When the point defect H_i^{0} in zinc metasilicate in C2/m, No. 12 (30-atom cell, from the pure elements) is calculated with DFT (PBE), the formation energy is 1.9 eV. When the point defect V_Pb^{0} (next to 4 S and 2 Te) in Pb3STe2 in I4/mmm, No. 139 (30-atom cell, from the pure elements) is calculated with r2SCAN meta-GGA (remark: doubtful: it includes the strain energy of another functional's geometry), the formation energy is 1.5 eV. We ran PET-OMat-S+D3(BJ) (machine-learned potential) on a neutral Mo vacancy (site 1 of 2) in WMo3S6Se2 in P-6m2 (36-atom cell, from the pure elements) and found that its formation energy is 6.3 eV. When the point defect V_Ti^{0} in Y2Ti2GeSi in P4mm, No. 99 (24-atom cell, from the pure elements) is calculated with rSCAN (remark: doubtful: it includes the strain energy of another functional's geometry), the formation energy is 2.3 eV. We ran BLYP on the point defect V_Ge^{0} in MgCoGeO4 in Imma, No. 74 (28-atom cell, from the pure elements) (remark: doubtful: it includes the strain energy of another functional's geometry) and found that its formation energy is 3.5 eV. When the point defect V_Sb^{0} (next to 4 In) in In2AlSb3 in P3m1, No. 156 (24-atom cell, from the pure elements) is calculated with DFT-LDA, the formation energy is 2.1 eV. When a neutral Mg-on-Zn antisite in MgZn3O4 in Pm-3m (32-atom cell, from the pure elements) is calculated with DFT (PBE), the formation energy is -2.8 eV. We ran MACE-MPA-0 (machine-learned potential) on the point defect V_Te^{0} (site 2 of 3) in ordered MoSe0.5Te1.5 in P3m1, No. 156 (24-atom cell, from the pure elements) (remark: doubtful: it includes the strain energy of another functional's geometry) and found that its formation energy is 2.3 eV.